Task: estimate the r²SCAN+U result for AgCoAsO4 (space group I-4, no. 82).
Answer: energy above hull 29 meV/atom and density 4.73 g/cm³

Task: estimate the r²SCAN shifted to the HSE06 gap result for Ba3Ta6Si4O26 (space group P-62m, no. 189).
Answer: refractive index at long wavelengths 1.91, electronic permittivity 3.63, refractive index at 589 nm 1.95, birefringence at long wavelengths 0.087, birefringence at 589 nm 0.100 and Abbe number 32

Q: What does r2SCAN give for Sc3Pd12Cu (space group P4/mmm, no. 123)?
A: The mean interband ε2 from 800 to 2500 nm is 27.

Q: What does r²SCAN+rVV10 give for C4H12Cl4FeN (space group Pma2, no. 28)?
A: The nearest neighbours (H–C) is 1.09 Å, the nearest neighbours (N–C) is 1.49 Å and the nearest neighbours (Fe–Cl) is 2.19 Å.

Q: What does r²SCAN+rVV10 give for SbNS (space group P2_1/c, no. 14)?
A: The shear modulus is 4.2 GPa, the Young's modulus is 10.6 GPa, the Poisson ratio is 0.28, the density is 3.06 g/cm³, the hydrostatic bulk modulus is 6.4 GPa and the universal anisotropy index is 11.

Q: What does r²SCAN+rVV10 shifted to the HSE06 gap give for C20H14Te2 (space group C2/c, no. 15)?
A: The refractive index at 589 nm (at 24° from a) is 1.88, the refractive index at 589 nm (along b) is 2.21 and the refractive index at 589 nm (at 50° from c) is 2.31.

Task: estimate the r²SCAN+U result for K2U(BO3)2 (space group R-3m, no. 166).
Answer: electrons per atom (filled shells, B 2p) 1.0, band centre from the valence band top (filled shells, B 2p) -6.20 eV, electrons per atom (filled shells, O 2p) 4.9 and band centre from the valence band top (filled shells, O 2p) -4.58 eV

Task: estimate the r²SCAN+rVV10 result for Fr2Pa2S5 (space group Cmce, no. 64).
Answer: other spins edge below the valence band top 1.68 eV and other spins edge above the conduction band bottom 0.00 eV

Q: What does HSE06 give for ScZrS (space group P4/nmm, no. 129)?
A: The calculated band gap is 0.00 eV.

Q: What does r²SCAN+U give for PuMoF6 (space group C2/m)?
A: The nearest neighbours (Mo–F) is 2.03 Å and the nearest neighbours (Pu–F) is 2.37 Å.

Q: What does r2SCAN give for MgZrMo3O12 (space group Pna2_1, no. 33)?
A: The energy above hull is 0.0 meV/atom, the cohesive energy is 5.96 eV/atom and the density is 3.25 g/cm³.

Task: estimate the r2SCAN result for HfZr3Pd12 (space group P4/mmm, no. 123).
Answer: resistivity times mean free path along worst axis 48.8 ×10⁻¹⁶ Ω m²